Simulation summary

initially bare Mo(110), then modified (added F: 1.2 per nm²), recoil ejection of MoF from the surface, kick along the outward normal to the group MoF as a whole with ligands that it shared with its neighbours, which has 10 Mo-Mo and 2 F-Mo bonds to the surface and whose Mo lies 1.48 Å below the highest atom, 0.84 nm² cell at 0 K
functional: r2SCAN
remark: this method missed its lab check on differences between elements' cohesive energies
frozen-atom removal energy (to take neutral MoF far away with every atom frozen): 8.64 eV

Si(110), with one H on each top Si atom, then modified (added H: 3.2 per nm²), recoil ejection of SiH3 from the surface, kick along the outward normal to the group SiH3 as a whole, which has 1 Si-Si bond to the surface and whose Si lies 0.91 Å below the highest atom, 1.25 nm² cell at 0 K
functional: HSE06 on r2SCAN geometries
remark: the same calculation in r2SCAN missed its lab check on differences between elements' cohesive energies
frozen-atom removal energy (to take neutral SiH3 far away with every atom frozen): 2.90 eV

initially clean Al(100) with 6.3 Cl atoms added per nm², recoil ejection of AlCl2 from the surface, outward momentum normal to the surface imparted to the entire AlCl2 moiety, attached via 2 Al–Cl bonds with its Al lying 1.81 Å beneath the topmost atom, 1.27 nm² simulation cell, 0 K
functional: PBEsol on r2SCAN geometries
remark: the same calculation in r2SCAN missed its lab check on differences between elements' cohesive energies
frozen-atom removal energy (to take neutral AlCl2 far away with every atom frozen): 3.16 eV

initially bare Cu(110), then modified (added H: 1.4 per nm²), recoil ejection of CuH from the surface, kick along the outward normal to the group CuH as a whole with ligands that it shared with its neighbours, which has 7 Cu-Cu and 2 H-Cu bonds to the surface and whose Cu lies 0.51 Å below the highest atom, 0.72 nm² cell at 0 K
functional: RPBE on r2SCAN geometries
remark: the same calculation in r2SCAN missed its lab check on differences between elements' cohesive energies
frozen-atom removal energy (to take neutral CuH far away with every atom frozen): 2.98 eV

hydroxylated MgO(111), with 13.1 bridging OH per nm², recoil ejection of H from the surface, PKA: outermost H with 1 H–O bond to the surface, direction: outward normal, cell: 0.91 nm², temperature: 0 K
functional: RPBE on r2SCAN geometries
remark: not checked against measurements
frozen-atom removal energy (to take neutral H far away with every atom frozen): 5.20 eV

(101) surface of α-cristobalite SiO2 bearing 4.9 single silanols per nm², with 3.7 HCl per nm² added, recoil ejection of H from the surface, kick along the outward normal to the H atom and not to its ligands, which has 1 H-Cl bond to the surface or its ligands and lies 0.40 Å below the highest atom, 1.63 nm² cell at 0 K
functional: r2SCAN
remark: not checked against measurements
frozen-atom removal energy (to take neutral H far away with every atom frozen): 4.41 eV

monoclinic HfO2(-111), initially bare, with 3.1 HF per nm² added, recoil ejection of HfF from the surface, outward momentum normal to the surface imparted to the entire HfF moiety, attached via 5 Hf–O bonds with its Hf lying 2.23 Å beneath the topmost atom, 1.31 nm² simulation cell, 0 K
functional: r2SCAN
remark: not checked against measurements
frozen-atom removal energy (to take neutral HfF far away with every atom frozen): 20.05 eV

pristine TiN(100) after an uptake of 11.2 O atoms nm⁻², recoil ejection of O from the surface, O recoil perpendicular to and away from the surface, outermost site, 2 O–Ti surface bonds, cell area 0.71 nm², 0 K
functional: RPBE on r2SCAN geometries
remark: not checked against measurements
frozen-atom removal energy (to take neutral O far away with every atom frozen): 8.03 eV

AlN(0001) with OH on three in four of the top Al atoms and H2O on the rest, recoil ejection of N from the surface, N bonded to 4 Al atoms of the slab and 2.87 Å lower than the highest atom, initial velocity along the outward normal, 1.00 nm² supercell, T = 0 K
functional: PBEsol on r2SCAN geometries
remark: not checked against measurements
frozen-atom removal energy (to take neutral N far away with every atom frozen): 11.41 eV

initially bare β-Si3N4(10-10), then modified (added HF: 0.8 per nm²), recoil ejection of SiF from the surface, outward momentum normal to the surface imparted to the entire SiF moiety, attached via 3 Si–N bonds with its Si lying 1.58 Å beneath the topmost atom, 1.32 nm² simulation cell, 0 K
functional: HSE06 on r2SCAN geometries
remark: not checked against measurements
frozen-atom removal energy (to take neutral SiF far away with every atom frozen): 12.94 eV

fluorinated anatase TiO2(001), with 4.7 terminal F per nm², recoil ejection of TiF from the surface, kick along the outward normal to the group TiF as a whole, which has 4 Ti-O bonds to the surface and whose Ti lies 1.45 Å below the highest atom, 1.28 nm² cell at 0 K
functional: r2SCAN
remark: not checked against measurements
frozen-atom removal energy (to take neutral TiF far away with every atom frozen): 16.64 eV

Si0.5Ge0.5(100)-(2×1), with one H on each dimer atom, then modified (added O: 19.6 per nm²), recoil ejection of OH from the surface, kick along the outward normal to the group OH as a whole, which has 1 O-Si bond to the surface and whose O lies 1.43 Å below the highest atom, 1.22 nm² cell at 0 K
functional: r2SCAN+rVV10 on r2SCAN geometries
remark: not checked against measurements
frozen-atom removal energy (to take neutral OH far away with every atom frozen): 5.94 eV

GaAs(100)-(2×2), ending in As-S pairs, recoil ejection of S from the surface, kick along the outward normal to the S atom, which has 2 S-Ga and 1 S-As bonds to the surface and lies 0.35 Å below the highest atom, 1.28 nm² cell at 0 K
functional: r2SCAN
remark: not checked against measurements
frozen-atom removal energy (to take neutral S far away with every atom frozen): 5.91 eV

(2×1)-reconstructed germanium (100) surface with one hydrogen atom bonded to each dimer atom, recoil ejection of GeH from the surface, outward momentum normal to the surface imparted to the entire GeH moiety, attached via 3 Ge–Ge bonds with its Ge lying 1.45 Å beneath the topmost atom, 1.28 nm² simulation cell, 0 K
functional: RPBE on r2SCAN geometries
remark: the same calculation in r2SCAN missed its lab check on differences between elements' cohesive energies
frozen-atom removal energy (to take neutral GeH far away with every atom frozen): 4.89 eV

adsorbate-free HfN(100), recoil ejection of Hf from the surface, Hf bonded to 5 N atoms of the slab and 0.14 Å lower than the highest atom, initial velocity along the outward normal, 0.82 nm² supercell, T = 0 K
functional: PBEsol on r2SCAN geometries
remark: not checked against measurements
frozen-atom removal energy (to take neutral Hf far away with every atom frozen): 10.74 eV